Relaxed structures from a DFT study of interstitial Ag at the Cd core of the Frank partial of interstitial type in CdTe (F-43m)

They can include metastable forms and reference structures, such as a clean host or a free molecule. Learned potentials proposed many of the starting structures, and made any amorphous part.

The defect in the dipole's cell (AgCd312Te312, charge +2, net moment 1 μB), relaxed in r2SCAN:
625
Lattice="24.1519 -24.6526 0.0031 23.9229 24.6526 -0.1369 0 0 18.5481" pbc="T T T"
Te 28.145 -4.234 -0.05
Cd 30.884 -3.408 -0.052
Te 31.025 -0.506 -0.057
Te 22.638 -0.444 -0.054
Cd 25.357 0.462 -0.064
Cd 41.68 2.24 -0.107
Te 25.309 3.315 -0.071
Cd 28.018 4.245 -0.08
Cd 35.895 5.139 -0.111
Te 19.862 7.139 -0.067
Te 28.043 7.096 -0.094
Cd 22.582 8.013 -0.081
Cd 30.704 8.135 -0.105
Cd 38.502 9.322 -0.124
Te 22.673 10.864 -0.092
Te 30.762 10.996 -0.114
Te 14.633 11.642 -0.063
Cd 25.364 11.796 -0.103
Cd 17.409 12.192 -0.071
Cd 33.297 12.332 -0.114
Te 25.417 14.637 -0.114
Te 17.381 15.028 -0.081
Cd 28.077 15.632 -0.12
Te 28.076 18.468 -0.131
Cd 27.924 -18.434 -0.025
Te 27.923 -15.616 -0.026
Cd 30.614 -14.765 -0.024
Te 14.69 -12.507 0.016
Te 30.627 -11.945 -0.034
Te 22.64 -11.824 -0.026
Cd 33.395 -11.356 -0.036
Cd 17.264 -11.244 -0.006
Cd 25.31 -10.841 -0.033
Te 9.511 -9.487 0.011
Te 33.356 -8.495 -0.047
Te 17.366 -8.404 -0.008
Cd 12.057 -8.162 0.03
Te 25.356 -7.999 -0.038
Cd 36.132 -7.967 -0.048
Cd 19.943 -7.158 -0.026
Cd 28.058 -7.092 -0.042
Cd 6.766 -5.107 0.02
Te 36.075 -5.078 -0.026
Te 19.976 -4.298 -0.029
Cd 22.648 -3.302 -0.042
Te 6.708 -2.289 0.004
Cd 4.048 -1.396 -0.007
Cd 17.055 0.311 -0.036
Cd 33.726 0.516 -0.034
Te 17.015 3.324 0.013
Cd 19.738 4.255 -0.045
Te 11.854 8.557 0.02
Cd 14.692 8.769 -0.04
Te 12.227 -5.338 0.054
Cd 11.82 5.799 0.294
Cd 37.708 1.797 1.139
Cd 40.45 -1.414 2.043
Te 8.07 1.554 2.01
Cd 13.663 -1.031 2.09
Te 40.217 -5.773 2.225
Cd 42.984 -5.172 2.2
Te 16.011 -4.681 2.236
Te 43.07 -2.356 2.16
Cd 8.055 -1.243 2.231
Te 26.789 -0.454 2.245
Cd 29.51 0.443 2.216
Te 40.311 1.369 2.185
Cd 5.368 2.39 2.183
Cd 45.527 2.395 2.168
Te 29.444 3.306 2.229
Te 12.857 4.11 2.233
Cd 32.109 4.336 2.212
Te 37.373 4.404 2.175
Cd 39.907 5.733 2.151
Te 23.959 7.08 2.238
Te 32.102 7.215 2.211
Cd 26.657 8.025 2.225
Cd 34.571 8.688 2.208
Te 26.727 10.871 2.215
Te 18.64 11.079 2.244
Te 34.695 11.525 2.203
Cd 21.37 11.858 2.229
Cd 29.388 11.902 2.206
Te 21.411 14.695 2.215
Te 29.455 14.751 2.196
Cd 24.102 15.599 2.206
Cd 32.044 15.958 2.198
Cd 16.083 16.05 2.233
Te 24.106 18.432 2.193
Cd 26.76 19.413 2.189
Cd 24.128 23.219 2.177
Te 24.22 -23.263 2.29
Te 21.387 -19.447 2.307
Cd 24.017 -18.418 2.299
Te 16.002 -16.103 2.311
Te 31.92 -15.752 2.281
Te 23.965 -15.594 2.296
Cd 18.601 -14.914 2.304
Cd 26.624 -14.623 2.286
Te 34.686 -12.353 2.305
Te 18.655 -12.082 2.305
Te 26.644 -11.792 2.285
Cd 13.294 -11.748 2.346
Cd 21.267 -10.929 2.291
Cd 29.345 -10.912 2.28
Te 37.432 -9.059 2.257
Te 21.317 -8.082 2.287
Te 29.394 -8.069 2.274
Cd 15.949 -7.536 2.281
Cd 32.146 -7.329 2.263
Cd 23.985 -7.079 2.279
Te 8.224 -5.866 2.313
Te 32.213 -4.439 2.263
Te 24.043 -4.227 2.269
Cd 34.987 -3.729 2.282
Cd 18.565 -3.396 2.291
Cd 26.744 -3.311 2.26
Te 2.839 -2.405 2.33
Te 18.513 -0.511 2.285
Cd 21.214 0.473 2.26
Te 21.163 3.334 2.27
Cd 23.895 4.229 2.251
Cd 15.645 4.587 2.256
Te 5.045 5.203 2.274
Cd 7.692 6.091 2.279
Te 15.836 7.507 2.266
Cd 18.587 8.218 2.253
Cd 13.342 12.722 2.257
Te 13.432 -8.915 2.366
Cd 10.8 -4.603 2.367
Te 35.202 -0.722 2.375
Cd 10.534 9.472 2.37
Te 10.869 -1.765 2.458
Cd 33.494 0.45 4.447
Cd 11.777 5.469 4.443
Te 39.098 -2.012 4.487
Cd 44.364 -1.419 4.475
Te 4.007 1.438 4.492
Te 44.255 1.389 4.468
Cd 41.622 2.336 4.475
Cd 8.967 2.358 4.539
Te 33.513 3.353 4.543
Cd 28.022 4.243 4.545
Cd 35.873 4.993 4.502
Te 41.362 5.105 4.484
Te 28.043 7.094 4.541
Te 35.988 7.848 4.502
Cd 30.706 8.129 4.532
Cd 38.502 9.261 4.495
Te 22.678 10.863 4.547
Te 30.761 10.992 4.525
Cd 25.368 11.8 4.533
Cd 33.298 12.325 4.522
Te 25.427 14.642 4.522
Te 17.366 15.002 4.545
Cd 28.088 15.644 4.514
Cd 20.118 15.684 4.532
Te 20.129 18.508 4.511
Te 28.106 18.483 4.499
Cd 22.811 19.411 4.509
Te 22.837 22.243 4.485
Cd 25.516 -22.243 4.566
Te 25.296 -19.419 4.609
Cd 20.078 -18.519 4.623
Cd 27.936 -18.443 4.597
Te 20 -15.713 4.625
Te 27.92 -15.622 4.597
Cd 30.606 -14.765 4.579
Cd 22.636 -14.653 4.614
Te 14.705 -12.557 4.642
Te 30.627 -11.942 4.595
Te 22.632 -11.824 4.613
Cd 33.387 -11.317 4.617
Cd 17.255 -11.238 4.612
Cd 25.304 -10.85 4.604
Te 33.361 -8.466 4.59
Te 17.346 -8.394 4.596
Te 25.344 -8.009 4.599
Cd 36.144 -7.977 4.57
Cd 19.936 -7.179 4.605
Cd 28.045 -7.114 4.591
Cd 6.797 -5.075 4.609
Te 36.093 -5.075 4.57
Cd 38.906 -4.834 4.564
Te 19.98 -4.318 4.589
Te 28.109 -4.258 4.584
Cd 14.692 -3.933 4.627
Cd 30.846 -3.459 4.571
Cd 22.649 -3.307 4.582
Te 6.83 -2.246 4.577
Cd 4.147 -1.381 4.62
Te 30.855 -0.557 4.567
Te 22.641 -0.451 4.569
Cd 17.103 0.406 4.61
Cd 25.357 0.461 4.558
Te 25.314 3.313 4.566
Te 16.968 3.362 4.573
Cd 19.72 4.253 4.58
Te 8.97 5.164 4.602
Te 19.86 7.137 4.572
Cd 22.583 8.011 4.558
Te 11.837 8.316 4.622
Cd 14.644 8.732 4.57
Te 14.597 11.602 4.579
Cd 17.375 12.162 4.557
Te 9.508 -9.492 4.658
Cd 12.03 -8.116 4.681
Te 14.584 -1.076 4.677
Te 12.139 -5.284 4.753
Cd 36.938 -0.259 4.911
Te 11.711 1.759 4.937
Cd 11.545 -1.099 5.084
Cd 43.009 -5.196 6.845
Te 43.155 -2.384 6.827
Cd 40.557 -1.439 6.827
Te 7.675 1.393 6.806
Te 40.478 1.357 6.841
Cd 45.546 2.375 6.768
Cd 39.954 5.751 6.825
Te 32.101 7.191 6.849
Cd 34.578 8.652 6.813
Te 34.7 11.492 6.828
Cd 29.382 11.902 6.839
Te 29.446 14.75 6.835
Cd 24.102 15.599 6.838
Cd 32.025 15.974 6.828
Te 24.116 18.434 6.822
Cd 26.774 19.419 6.813
Cd 24.133 23.236 6.787
Te 24.264 -23.243 6.898
Te 21.38 -19.466 6.937
Te 29.203 -19.401 6.926
Cd 24.008 -18.434 6.923
Te 31.904 -15.708 6.911
Te 23.959 -15.61 6.928
Cd 18.598 -14.895 6.939
Cd 26.624 -14.653 6.922
Te 34.689 -12.395 6.913
Te 18.641 -12.065 6.937
Cd 13.296 -11.777 6.95
Te 26.625 -11.821 6.921
Cd 29.325 -10.96 6.917
Cd 21.26 -10.928 6.932
Te 37.426 -9.057 6.893
Te 21.306 -8.081 6.927
Te 29.351 -8.119 6.912
Cd 15.975 -7.605 6.941
Cd 32.096 -7.4 6.915
Cd 23.976 -7.082 6.915
Te 40.242 -5.805 6.864
Te 16.094 -4.755 6.926
Te 32.117 -4.523 6.903
Te 24.021 -4.231 6.909
Cd 34.904 -3.963 6.913
Cd 18.608 -3.385 6.907
Cd 26.724 -3.321 6.9
Te 2.851 -2.394 6.918
Te 34.791 -0.977 6.922
Te 18.55 -0.507 6.905
Te 26.744 -0.464 6.892
Cd 21.236 0.475 6.886
Cd 29.452 0.45 6.878
Cd 5.074 2.442 6.888
Te 21.154 3.337 6.897
Te 29.42 3.306 6.875
Cd 23.885 4.228 6.88
Cd 32.091 4.307 6.866
Te 37.375 4.478 6.854
Cd 7.713 6.151 6.908
Te 23.959 7.078 6.874
Te 15.813 7.491 6.902
Cd 26.656 8.023 6.857
Cd 18.582 8.215 6.889
Cd 10.537 9.409 6.911
Te 26.723 10.869 6.852
Te 18.631 11.075 6.877
Cd 21.365 11.856 6.863
Cd 13.335 12.725 6.897
Te 21.409 14.697 6.853
Cd 16.083 16.018 6.865
Te 16 -16.089 6.963
Te 13.443 -8.946 6.971
Te 8.164 -5.853 6.958
Cd 8.076 -1.419 6.963
Cd 37.686 1.696 7.016
Cd 15.905 4.537 6.964
Cd 10.695 -4.526 7.087
Te 12.978 4.722 7.098
Te 10.752 -1.758 7.603
Te 12.015 2.14 7.644
Te 14.541 -0.915 8.817
Cd 9.217 2.521 8.809
Cd 36.786 -0.328 8.998
Te 39.008 -2.077 9.101
Te 44.334 1.376 9.118
Te 41.388 5.049 9.139
Cd 35.789 5.083 9.125
Cd 38.497 9.301 9.134
Cd 33.294 12.33 9.13
Te 28.073 18.469 9.143
Cd 22.831 19.411 9.144
Te 22.89 22.242 9.124
Te 25.283 -19.412 9.246
Cd 27.923 -18.439 9.246
Te 27.92 -15.621 9.246
Cd 30.612 -14.773 9.248
Cd 22.637 -14.663 9.246
Te 30.622 -11.954 9.24
Te 22.629 -11.833 9.247
Cd 33.392 -11.37 9.237
Cd 25.299 -10.858 9.239
Te 33.351 -8.51 9.227
Te 25.333 -8.017 9.234
Cd 36.129 -8.004 9.223
Cd 19.936 -7.165 9.246
Cd 28.034 -7.125 9.23
Te 36.075 -5.109 9.24
Cd 38.896 -4.895 9.184
Te 19.966 -4.306 9.245
Te 28.09 -4.27 9.221
Cd 14.67 -3.757 9.155
Cd 30.823 -3.468 9.225
Cd 22.638 -3.31 9.231
Cd 44.419 -1.434 9.156
Te 30.81 -0.566 9.213
Te 22.617 -0.453 9.22
Cd 17.058 0.308 9.237
Cd 25.328 0.46 9.211
Te 3.927 1.423 9.235
Cd 41.704 2.262 9.217
Te 25.296 3.311 9.203
Te 33.52 3.323 9.188
Cd 28.001 4.244 9.191
Cd 19.739 4.252 9.228
Te 9.05 5.261 9.218
Te 19.861 7.137 9.207
Te 28.035 7.095 9.178
Te 35.967 7.904 9.167
Cd 22.582 8.01 9.192
Cd 30.697 8.131 9.155
Cd 14.692 8.765 9.233
Te 22.671 10.862 9.184
Te 30.759 10.993 9.155
Te 14.634 11.638 9.21
Cd 25.361 11.795 9.17
Cd 17.41 12.187 9.201
Te 25.414 14.637 9.161
Te 17.383 15.023 9.188
Cd 28.074 15.634 9.152
Cd 20.135 15.701 9.177
Te 20.143 18.524 9.172
Cd 25.449 -22.234 9.254
Cd 20.087 -18.521 9.257
Te 19.998 -15.716 9.254
Te 14.683 -12.525 9.286
Cd 17.255 -11.254 9.264
Te 9.51 -9.49 9.273
Te 17.359 -8.413 9.265
Cd 12.057 -8.165 9.295
Te 12.228 -5.341 9.324
Cd 6.764 -5.105 9.291
Te 6.705 -2.287 9.278
Cd 4.044 -1.397 9.27
Cd 33.464 0.381 9.322
Te 17.015 3.322 9.287
Te 11.853 8.556 9.292
Cd 11.819 5.798 9.567
Cd 37.809 2.042 9.993
Te 8.072 1.553 11.284
Te 43.046 -2.33 11.443
Cd 40.428 -1.359 11.427
Cd 13.667 -1.031 11.363
Cd 39.982 5.785 11.447
Cd 34.517 8.723 11.446
Te 37.434 -9.073 11.532
Te 29.37 -8.093 11.547
Cd 32.122 -7.373 11.541
Te 40.224 -5.799 11.513
Cd 42.981 -5.151 11.479
Te 16.01 -4.681 11.511
Te 32.158 -4.489 11.533
Te 24.024 -4.236 11.546
Cd 34.92 -3.783 11.52
Cd 26.724 -3.325 11.543
Cd 8.056 -1.244 11.504
Te 35.065 -0.82 11.486
Te 26.732 -0.468 11.534
Cd 29.433 0.443 11.533
Cd 21.213 0.47 11.544
Te 40.222 1.431 11.469
Cd 5.37 2.389 11.457
Cd 45.536 2.394 11.45
Te 21.16 3.332 11.547
Te 29.415 3.304 11.509
Te 12.857 4.11 11.507
Cd 23.891 4.226 11.53
Cd 32.08 4.323 11.479
Te 37.384 4.462 11.512
Cd 15.645 4.586 11.53
Te 23.955 7.077 11.512
Te 32.083 7.205 11.482
Te 15.836 7.506 11.541
Cd 26.652 8.024 11.497
Cd 18.587 8.218 11.527
Te 26.725 10.87 11.487
Te 18.639 11.079 11.52
Te 34.68 11.55 11.463
Cd 21.37 11.858 11.506
Cd 29.384 11.905 11.473
Cd 13.341 12.709 11.531
Te 21.411 14.697 11.497
Te 29.455 14.753 11.467
Cd 24.102 15.598 11.483
Cd 16.088 16.025 11.511
Cd 32.043 15.961 11.459
Te 24.107 18.432 11.472
Cd 26.762 19.412 11.466
Cd 24.124 23.216 11.466
Te 24.226 -23.265 11.568
Te 29.194 -19.451 11.55
Te 21.395 -19.45 11.575
Cd 24.026 -18.422 11.571
Te 16.002 -16.068 11.588
Te 31.918 -15.756 11.555
Te 23.961 -15.599 11.568
Cd 18.616 -14.902 11.579
Cd 26.621 -14.633 11.559
Te 34.684 -12.36 11.58
Te 18.651 -12.074 11.58
Te 26.633 -11.803 11.559
Cd 13.291 -11.744 11.609
Cd 21.266 -10.928 11.566
Cd 29.334 -10.934 11.555
Te 13.43 -8.912 11.636
Te 21.308 -8.083 11.562
Cd 15.948 -7.536 11.553
Cd 23.976 -7.087 11.555
Te 8.226 -5.863 11.582
Cd 10.802 -4.602 11.637
Cd 18.565 -3.398 11.567
Te 2.836 -2.405 11.609
Te 18.512 -0.513 11.563
Cd 7.691 6.088 11.552
Cd 10.532 9.466 11.644
Te 10.872 -1.764 11.729
Cd 37.512 2.362 13.612
Te 44.254 1.381 13.741
Cd 11.776 5.468 13.717
Cd 25.523 -22.241 13.842
Cd 36.134 -7.991 13.841
Te 36.074 -5.098 13.81
Cd 38.889 -4.868 13.842
Cd 30.842 -3.455 13.85
Te 39.05 -2.052 13.789
Cd 44.34 -1.435 13.775
Te 30.871 -0.55 13.825
Cd 33.546 0.392 13.784
Te 4.012 1.437 13.767
Cd 41.643 2.349 13.758
Cd 8.967 2.358 13.814
Te 25.308 3.312 13.848
Te 33.509 3.346 13.803
Te 16.968 3.363 13.849
Cd 28.013 4.244 13.834
Te 41.401 5.12 13.77
Cd 35.686 5.194 13.82
Te 19.86 7.138 13.847
Te 28.035 7.095 13.817
Cd 22.583 8.011 13.833
Te 35.953 7.974 13.766
Cd 30.691 8.138 13.801
Cd 14.643 8.732 13.846
Cd 38.531 9.3 13.785
Te 22.68 10.863 13.822
Te 30.756 10.999 13.794
Cd 25.37 11.8 13.808
Cd 17.375 12.161 13.835
Cd 33.284 12.347 13.785
Te 25.43 14.642 13.797
Te 17.365 15.001 13.832
Cd 28.091 15.644 13.788
Cd 20.113 15.698 13.809
Te 20.121 18.523 13.79
Te 28.111 18.482 13.773
Cd 22.809 19.411 13.787
Te 22.821 22.245 13.768
Te 25.298 -19.418 13.885
Cd 20.123 -18.504 13.9
Cd 27.938 -18.445 13.872
Te 20.01 -15.702 13.9
Te 27.917 -15.625 13.873
Cd 30.604 -14.771 13.855
Cd 22.647 -14.646 13.889
Te 14.698 -12.526 13.918
Te 30.621 -11.95 13.871
Te 22.635 -11.818 13.887
Cd 33.382 -11.329 13.894
Cd 17.258 -11.225 13.89
Cd 25.306 -10.848 13.879
Te 9.503 -9.473 13.926
Te 33.351 -8.481 13.868
Te 17.345 -8.383 13.872
Te 25.342 -8.007 13.874
Cd 19.938 -7.174 13.883
Cd 28.044 -7.112 13.867
Cd 6.803 -5.078 13.883
Te 19.981 -4.314 13.868
Te 28.105 -4.257 13.86
Cd 14.693 -3.93 13.901
Cd 22.651 -3.306 13.867
Te 6.834 -2.248 13.85
Cd 4.152 -1.381 13.895
Te 22.642 -0.45 13.856
Cd 17.104 0.407 13.887
Cd 25.358 0.46 13.87
Cd 19.719 4.255 13.857
Te 8.969 5.163 13.876
Te 11.836 8.314 13.897
Te 14.597 11.601 13.857
Cd 12.03 -8.11 13.953
Te 12.14 -5.279 14.026
Te 14.585 -1.074 13.951
Cd 36.958 -0.232 14.168
Te 11.711 1.76 14.211
Cd 11.546 -1.099 14.356
Cd 45.545 2.374 16.046
Te 37.397 4.564 16.035
Cd 42.988 -5.169 16.117
Te 43.081 -2.355 16.113
Te 34.883 -0.998 16.07
Te 7.676 1.392 16.081
Te 40.411 1.381 16.082
Te 29.434 3.303 16.149
Cd 32.09 4.329 16.138
Cd 39.997 5.796 16.108
Te 32.093 7.212 16.114
Cd 26.656 8.026 16.138
Cd 34.536 8.718 16.106
Te 26.726 10.871 16.127
Te 34.683 11.546 16.101
Cd 21.366 11.859 16.136
Cd 29.386 11.903 16.117
Te 21.41 14.699 16.123
Te 29.45 14.751 16.11
Cd 24.104 15.599 16.112
Cd 16.074 16.025 16.149
Cd 32.03 15.972 16.11
Te 24.119 18.434 16.096
Cd 26.777 19.418 16.087
Cd 24.135 23.237 16.06
Te 24.265 -23.242 16.169
Te 21.391 -19.464 16.219
Te 29.203 -19.4 16.203
Cd 24.017 -18.431 16.202
Te 16.017 -16.053 16.245
Te 31.904 -15.709 16.187
Te 23.963 -15.606 16.204
Cd 18.62 -14.875 16.218
Cd 26.627 -14.648 16.198
Te 34.688 -12.396 16.191
Te 18.651 -12.048 16.212
Cd 13.295 -11.758 16.236
Te 26.627 -11.817 16.197
Cd 29.327 -10.955 16.193
Cd 21.271 -10.916 16.209
Te 37.417 -9.051 16.172
Te 13.441 -8.929 16.248
Te 21.317 -8.07 16.203
Te 29.352 -8.113 16.186
Cd 15.977 -7.597 16.219
Cd 32.096 -7.39 16.19
Cd 23.988 -7.07 16.194
Te 8.167 -5.853 16.235
Te 40.227 -5.801 16.151
Te 16.095 -4.748 16.202
Te 32.128 -4.516 16.172
Te 24.041 -4.219 16.188
Cd 34.921 -3.972 16.162
Cd 18.61 -3.38 16.185
Cd 26.745 -3.306 16.186
Te 2.852 -2.395 16.19
Cd 8.079 -1.42 16.237
Cd 40.456 -1.428 16.171
Te 18.551 -0.503 16.184
Te 26.805 -0.449 16.18
Cd 29.54 0.441 16.192
Cd 21.237 0.478 16.17
Cd 5.075 2.443 16.165
Te 21.155 3.34 16.174
Cd 23.886 4.232 16.162
Cd 15.904 4.539 16.239
Cd 7.713 6.151 16.184
Te 23.96 7.081 16.151
Te 15.813 7.493 16.178
Cd 18.582 8.217 16.165
Cd 10.537 9.409 16.187
Te 18.632 11.076 16.154
Cd 13.332 12.732 16.174
Cd 10.698 -4.526 16.362
Te 12.977 4.723 16.372
Cd 37.709 1.835 16.826
Te 10.755 -1.757 16.876
Te 12.015 2.14 16.919
Te 14.538 -0.912 18.092
Cd 9.217 2.521 18.084
Ag 36.578 -0.222 18.252
Cd 38.907 -4.783 18.449
Cd 14.668 -3.754 18.432
Te 38.838 -1.986 18.385
Cd 44.415 -1.432 18.414
Te 44.328 1.378 18.385
Te 33.565 3.418 18.439
Te 41.392 5.038 18.415
Te 35.97 7.961 18.41
Cd 20.133 15.703 18.444
Te 20.139 18.525 18.43
Cd 22.827 19.411 18.415
Te 22.886 22.241 18.39
Cd 25.447 -22.232 18.528
Te 25.284 -19.409 18.527
Cd 20.079 -18.522 18.534
Te 20.005 -15.715 18.532
Cd 22.642 -14.656 18.523
Te 3.925 1.424 18.509
Te 9.051 5.261 18.493
